Simulation summary

- GaAs, -1.2% uniaxial strain along [110]: LDA energy relative to the unstrained cell 1.215 meV/atom, uniaxial stress, positive in tension -1.475 GPa